Simulation summary

Ho3Cu3AlSi2 [P-62m, hexagonal] by r2SCAN (remark: 4f moments left out) -> net moment 0.0 μB/atom
Ba16GdSc15O40 [P1] by r2SCAN (remark: the magnetic order is undecided) -> net moment 0.1 μB/atom